First-principles data

At the PBEsol level, Ca$_3$Sc$_2$O$_7$ in No. 139 (keeping the Ba$_3$Sc$_2$O$_7$ lattice) shows a R(589 nm) of 2.761 %, a real part of the complex refractive index at 589 nm of 1.379, an imaginary part of the refractive index at 589 nm of 0.114, a real part of the complex refractive index at 193 nm of 1.877 and an imaginary part of the refractive index at 193 nm of 1.004.
At the BEEF-vdW level, In$_2$AlSb$_2$As in No. 156 shows a R(589 nm) of 40.73 %, a real part of the complex refractive index at 589 nm of 3.683, an imaginary part of the refractive index at 589 nm of 1.711, a real part of the complex refractive index at 193 nm of 0.760 and an imaginary part of the refractive index at 193 nm of 1.990.
At the HSE06+BSE level, Mg4ZnCdO6 in C2 shows a R(589 nm) of 10.65 % and a real part of the complex refractive index at 589 nm of 1.969.
At the r2SCAN level, UCu2Si2 in I4/mmm shows a R(589 nm) of 50.77 %, a real part of the complex refractive index at 589 nm of 3.618, an imaginary part of the refractive index at 589 nm of 2.841, a real part of the complex refractive index at 193 nm of 2.021 and an imaginary part of the refractive index at 193 nm of 2.379.
At the vdW-DF2 level, MgTiCdGa in No. 47 (under biaxial strain of -0.5% in the (010) plane) shows a R(589 nm) of 52.65 %, a real part of the complex refractive index at 589 nm of 3.873, an imaginary part of the refractive index at 589 nm of 2.996, a real part of the complex refractive index at 193 nm of 0.389 and an imaginary part of the refractive index at 193 nm of 2.126.
According to rev-vdW-DF2, AsP$_3$ in No. 160 (under biaxial strain of -2.25% in the (0001) plane) (remark: doubtful: it relaxed to a cell whose proportions differ from the given one's by over 8%) has a R(589 nm) of 36.41 %, a real part of the complex refractive index at 589 nm of 3.904, an imaginary part of the refractive index at 589 nm of 0.714, a real part of the complex refractive index at 193 nm of 1.527 and an imaginary part of the refractive index at 193 nm of 2.500.
At the MGGAC level, Pt$_4$CuAl$_5$ in No. 123 (remark: doubtful) shows a R(589 nm) of 57.38 %, a real part of the complex refractive index at 589 nm of 1.946 and an imaginary part of the refractive index at 589 nm of 3.096.
At the r2SCAN+D4 level, AuHg$_2$InS$_4$ in No. 8 shows a R(589 nm) of 24.08 %, a real part of the complex refractive index at 589 nm of 2.811, an imaginary part of the refractive index at 589 nm of 0.535, a real part of the complex refractive index at 193 nm of 2.129 and an imaginary part of the refractive index at 193 nm of 1.395.